When Ag4Au4Te (I4/mmm) is calculated with r²SCAN, the ρλ product along the least favorable axis is 16.8 ×10⁻¹⁶ Ω m². We ran r²SCAN on MgPt₅Ag₂ (I4/mmm, no. 139) and found that its ρλ product along the least favorable axis is 29.8 ×10⁻¹⁶ Ω m². We ran r²SCAN on NbNi₉Sb₂ (P4/mmm, no. 123) and found that its ρλ product along the least favorable axis is 78.4 ×10⁻¹⁶ Ω m². We ran r²SCAN on AuIn₆Ge₂ (P6̄2m, no. 189) and found that its ρλ product along the least favorable axis is 14.0 ×10⁻¹⁶ Ω m². We ran r²SCAN on Ni₃Zn₂Al₈ (Cmmm, no. 65) and found that its ρλ product along the least favorable axis is 15.8 ×10⁻¹⁶ Ω m². We ran r²SCAN on La₂GeSi₂ (C2/m, no. 12) and found that its ρλ product along the least favorable axis is 36.3 ×10⁻¹⁶ Ω m². We ran r²SCAN on Mo₆FeNi₃N₂ (P2₁, no. 4) and found that its ρλ product along the least favorable axis is 39.0 ×10⁻¹⁶ Ω m² and its transport spin polarization Pt is 20 %. We ran r2SCAN+rVV10 on La₂PdAs (Cmcm, no. 63) and found that its ρλ product along the least favorable axis is 92.4 ×10⁻¹⁶ Ω m². We ran r²SCAN on Sc₄CoSe (Pnma, no. 62) and found that its ρλ product along the least favorable axis is 98.3 ×10⁻¹⁶ Ω m². When Sc₂ZrZnC (P4/mmm, no. 123) is calculated with r²SCAN, the ρλ product along the least favorable axis is 37.9 ×10⁻¹⁶ Ω m². When BaMg₆Cd₂ (P4/mmm, no. 123) is calculated with r²SCAN, the ρλ product along the least favorable axis is 24.1 ×10⁻¹⁶ Ω m². We ran r²SCAN on ScMn₂ (Cmcm, no. 63) and found that its ρλ product along the least favorable axis is 35.9 ×10⁻¹⁶ Ω m² and its transport spin polarization Pt is 39 %. We ran r²SCAN on CaLa₃Al₈ (R3m, no. 160) and found that its ρλ product along the least favorable axis is 21.9 ×10⁻¹⁶ Ω m². When CoNi₃Ir₂ (Fddd, no. 70) is calculated with r²SCAN, the ρλ product along the least favorable axis is 13.8 ×10⁻¹⁶ Ω m² and the transport spin polarization Pt is -13 %. We ran r2SCAN+rVV10 on CaBi (P4/mmm, no. 123) and found that its ρλ product along the least favorable axis is 90.4 ×10⁻¹⁶ Ω m². We ran r²SCAN on BaMg₃Al (P2₁/m, no. 11) and found that its ρλ product along the least favorable axis is 51.0 ×10⁻¹⁶ Ω m². When BaAu2Sb2 (P4/nmm) is calculated with r2SCAN+rVV10, the ρλ product along the least favorable axis is 45.1 ×10⁻¹⁶ Ω m². We ran r²SCAN on LaAg3Zn2 (Cmcm) and found that its ρλ product along the least favorable axis is 26.5 ×10⁻¹⁶ Ω m². When Ba₂Zn₄InGe₃ (P4̄m2, no. 115) is calculated with r²SCAN, the ρλ product along the least favorable axis is 124 ×10⁻¹⁶ Ω m². When Sr₃Mg₇Zn₂ (R3̄m, no. 166) is calculated with r²SCAN, the ρλ product along the least favorable axis is 19.8 ×10⁻¹⁶ Ω m². When MgAg2In2 (P-3m1) is calculated with r²SCAN, the ρλ product along the least favorable axis is 19.9 ×10⁻¹⁶ Ω m². We ran r²SCAN on SrCa₂Ir (Pnma, no. 62) and found that its ρλ product along the least favorable axis is 47.4 ×10⁻¹⁶ Ω m². We ran r²SCAN on Y6RhZn5 (Cmmm) and found that its ρλ product along the least favorable axis is 22.2 ×10⁻¹⁶ Ω m². We ran r²SCAN on Ba₄AgGe (C2/c, no. 15) and found that its ρλ product along the least favorable axis is 134 ×10⁻¹⁶ Ω m². When LaAlGe (lanthanum aluminum germanide) (P6₃/mmc, no. 194) is calculated with r²SCAN, the ρλ product along the least favorable axis is 52.7 ×10⁻¹⁶ Ω m². When NiPdCu2 (Pmmn) is calculated with r²SCAN, the ρλ product along the least favorable axis is 14.9 ×10⁻¹⁶ Ω m². We ran r²SCAN on LaRu₂Zn₃ (P6/mmm, no. 191) and found that its ρλ product along the least favorable axis is 25.9 ×10⁻¹⁶ Ω m². When Ba₄Ag₃ (R3̄m, no. 166) is calculated with r²SCAN, the ρλ product along the least favorable axis is 24.5 ×10⁻¹⁶ Ω m². We ran r²SCAN on VCrGeC (P-3m1) and found that its ρλ product along the least favorable axis is 54.0 ×10⁻¹⁶ Ω m². We ran r²SCAN on Y₂Ga₂Te (R3̄m, no. 166) and found that its ρλ product along the least favorable axis is 52.1 ×10⁻¹⁶ Ω m². We ran r²SCAN on Nb₂Ni₂In (P4/mbm, no. 127) and found that its ρλ product along the least favorable axis is 30.2 ×10⁻¹⁶ Ω m². When La₃Fe₂Si₂N₃ (I4/mmm, no. 139) is calculated with r²SCAN, the ρλ product along the least favorable axis is 89.3 ×10⁻¹⁶ Ω m² and the transport spin polarization Pt is 65 %.